First-principles data

formula; symmetry; functional; real part of the relative permittivity at 633 nm; imaginary part of the dielectric function at 633 nm
cubic AgZn2; Fd-3m; r2SCAN meta-GGA; -9.2; 36
tetragonal ordered Mg0.2Zn0.8Cu3; P4/mmm; r2SCAN meta-GGA; -13; 3.8
monoclinic AuZn11In; C2/m; r2SCAN meta-GGA; -37; 28
V4C3; R-3m; r2SCAN meta-GGA; 0.00; 28
tetragonal Pd5PbSb; P4/mmm; r2SCAN meta-GGA; -13; 23
orthorhombic La2Pd3; Cmce; r2SCAN meta-GGA; 1.0; 18
YCuZn; C2/m; r2SCAN meta-GGA; -7.9; 13
NiAs-type scandium monotelluride; -; r²SCAN+rVV10; 0.57; 4.5